Within PBEsol, wurtzite AlN with P on 4.17% of the anion sites (stress-free, Al48P2N46 cell, uniform polarization reversal through the layered hexagonal structure) (remark: not checked against measurements) is found to have a polarization switching barrier of 254.8 meV per formula unit, an energy difference between the reversed and initial states at fixed dopant positions of 0.0 meV per formula unit and a Ps = ΔP/2 along the c axis of 129.6 μC cm⁻².
ferroelectric orthorhombic Hf₀.₅Zr₀.₅O₂ (space group Pca21) with 3.12% of the anion sites occupied by Se (σ = 0, Hf₁₆Zr₁₆O₆₂Se₂ SQS (one configuration), lowest path found for P reversal of 32 f.u., no constraint on the path) was studied in LDA (remark: not checked against measurements; the path passes a structure below both polar states), where its polarization switching barrier equals 25.5 meV per formula unit.
polar orthorhombic HfO₂ (space group 29) with a cation-site Ti fraction of 12.5% ((111) layer, +2% biaxial strain, one quasi-random Hf₂₈Ti₄O₆₄ structure, lowest polarization-inversion path found with no constraint on the path, 32 formula units) was studied in r2SCAN (remark: not checked against measurements; the saddle is unconfirmed), where its polarization switching barrier equals 6.8 meV per formula unit.
Within r2SCAN, polar orthorhombic (Pca21) Hf0.5Zr0.5O2 with Ba on 3.12% of the cation sites and compensating vacancies on 1.56% of the O sites ((111) film at +2% biaxial strain, one quasi-random Zr16Hf15BaO63 cell, uniform polarization reversal with oxygen crossing the cation planes, through Pbcm) (remark: not checked against measurements) is found to have a polarization switching barrier of 164.6 meV per formula unit, an energy difference between the reversed and initial states at fixed dopant positions of 2.1 meV per formula unit and a Ps = ΔP/2 along the c axis of 70.0 μC cm⁻².
Within r2SCAN, polar orthorhombic (Pca21) Hf0.75Zr0.25O2 with Ba on 3.12% of the cation sites and compensating vacancies on 1.56% of the O sites (stress-free, one quasi-random Hf23Zr8BaO63 cell, uniform polarization reversal with oxygen crossing the cation planes, through Pbcm) (remark: not checked against measurements) is found to have a polarization switching barrier of 159.9 meV per formula unit, an energy difference between the reversed and initial states at fixed dopant positions of -1.2 meV per formula unit and a Ps = ΔP/2 along the c axis of 65.7 μC cm⁻².
Ca-substituted polar orthorhombic Hf₀.₇₅Zr₀.₂₅O₂ with Ca on 3.12% of cation sites and 1.56% of the O sites vacant to compensate it (zero external stress, single Hf₂₃Zr₈CaO₆₃ SQS cell, concerted ferroelectric switching via tetragonal geometry) was studied in LDA (remark: not checked against measurements), where its polarization switching barrier equals 51.0 meV per formula unit, its energy difference between the reversed and initial states at fixed dopant positions equals 15.4 meV per formula unit and its Ps = ΔP/2 along the c axis equals 52.0 μC cm⁻².
Within PBEsol, wurtzite-structure Al₀.₇₅Sc₀.₂₅N with 6.25% cation-site occupancy by zirconium and 2.08% charge-compensating metal-site vacancies ((0001) layer, 0% biaxial strain, one quasi-random Al₃₂Sc₁₂Zr₃N₄₈ structure, lowest polarization-inversion path found with no constraint on the path, 48 formula units) (remark: not checked against measurements) is found to have a polarization switching barrier of 52.3 meV per formula unit.
Within LDA, Y-substituted polar orthorhombic HfO₂ with Y on 6.25% of cation sites and 1.56% of the O sites vacant to compensate it ((001) layer, +1% biaxial strain, one quasi-random Hf₃₀Y₂O₆₃ structure, lowest polarization-inversion path found with no constraint on the path, 32 formula units) (remark: not checked against measurements; the path passes a structure below both polar states) is found to have a polarization switching barrier of 28.7 meV per formula unit.
polar orthorhombic (Pca21) ZrO2 with N on 1.56% of the anion sites and Cl on 1.56% of the anion sites (stress-free, Zr32O62NCl cell, uniform polarization reversal through the tetragonal structure) was studied in HSE06 on r2SCAN+rVV10 geometries (remark: not checked against measurements), where its polarization switching barrier equals 49.9 meV per formula unit.